## BeCaSe₂ (space group Cm, monoclinic)
r2SCAN results
V/N: 23.2 Å3/atom

## InAgGeTeS₃ (space group P1, triclinic)
r2SCAN results
V/N: 27.2 Å3/atom

## ScLuS₂Br₂ (space group Pmm2, orthorhombic)
rVV10 results
V/N: 26.8 Å3/atom

## Cd₂KCsAsP (space group C2/m, monoclinic)
PBEsol results
V/N: 30.4 Å3/atom

## NiV (space group P2₁/m, monoclinic), uniaxial [010] strain of -0.8%
HSE12s results
V/N: 11.4 Å3/atom

## PtK₂ (space group Fm3̄m, cubic)
r2SCAN results
remark: doubtful: two programs disagree under PBEsol
V/N: 36.0 Å3/atom

## ZnAgCu₂ (space group P4/mmm, tetragonal)
HSE06 results
remark: doubtful: it relaxed to a cell whose proportions differ from the given one's by over 8%
V/N: 14.0 Å3/atom

## InSc₂Y₃N₆ (space group C2/m, monoclinic)
MACE-MPA-0 (machine-learned potential) results
V/N: 13.4 Å3/atom